Simulation summary

According to DFT-r2SCAN, an In atom (bonded to 4 O; 3.71 Å from the defect) at interstitial H (charge -1; as H on metal; nearest metals Zn at 1.6 Å, Zn at 1.7 Å, Zn at 2.8 Å, Zn at 3.1 Å and Zn at 3.2 Å) in amorphous oxide of In and Zn in the atomic ratio 1:3 (remark: not checked against measurements; a learned potential made the glass; usually not the lowest form at this charge; includes a lasting rearrangement of the glass; without the cell's charged background, about 0.2 eV higher per unit of positive charge; with the core hole its sign may differ) has an initial-state In 1s binding-energy shift (relative to its element's mean in the defect-free film) of 0.39 eV and an initial-state In 1s binding-energy shift (relative to the same atom without the defect) of 0.14 eV.